{"formula": "a 5-layer stack of BN in Ab Bc Cb Bc Cb stacking", "case": "sites lettered from the bottom, anions in capitals", "xc": "rev-vdW-DF2", "remark": "not checked against measurements", "lattice constant a (taken from the isolated layer and kept fixed) [Å]": 2.509, "interlayer binding energy per interface [meV/Å^2]": 21.20, "change in electrostatic potential from the bottom vacuum to the top vacuum [mV]": 138.3, "out-of-plane dipole moment per unit area P_2D (positive upward) [pC/m]": 1.225}